DFT results

At the PET-OMAD-S+D3(BJ) (machine-learned potential) level, In4GeBi2Te (I-42m, #121) shows an elastic constant C44 of 16.22 GPa, a Poisson's ratio (Hill average) of 0.354, a longitudinal speed of sound in a polycrystal of 2.967 km/s, a transverse speed of sound in a polycrystal of 1.410 km/s and an elastic Debye temperature of 146.2 K. At the r²SCAN level, La2Pd4Al3Si (P-4m2) shows an elastic constant C44 of 35.59 GPa, a Poisson's ratio (Hill average) of 0.411, a longitudinal speed of sound in a polycrystal of 4.405 km/s, a transverse speed of sound in a polycrystal of 1.710 km/s and an elastic Debye temperature of 214.9 K. At the SevenNet-l3i5 (machine-learned potential) level, manganese silicon nitride (MnSiN2) (R-3m, #166) (remark: not the ground state; doubtful: it relaxed to a cell whose proportions differ from the given one's by over 8%) shows an elastic constant C44 of 45.01 GPa, a highest zone-centre vibration of the computed cell of 1141 cm⁻¹, a Poisson's ratio (Hill average) of 0.336, a longitudinal speed of sound in a polycrystal of 7.397 km/s, a transverse speed of sound in a polycrystal of 3.674 km/s and an elastic Debye temperature of 550.0 K. According to GGA-PBEsol, Rb2FeSe2O6 (R-3m, #166) has an elastic constant C44 of 13.68 GPa, a largest spin moment on one atom of 3.493 μB, a Poisson's ratio (Hill average) of 0.313, a longitudinal speed of sound in a polycrystal of 4.353 km/s, a transverse speed of sound in a polycrystal of 2.272 km/s and an elastic Debye temperature of 301.9 K.